First-principles data

- interstitial N solute at the [1-10] Σ9 (221) symmetric tilt grain boundary in CsCl-type RuAl, solute coverage of one atom per 0.80 nm²: DFT (PBEsol) (remark: not checked against measurements) segregation energy of the most favorable segregation site, with respect to an interstitial site in bulk RuAl (negative for binding) -0.68 eV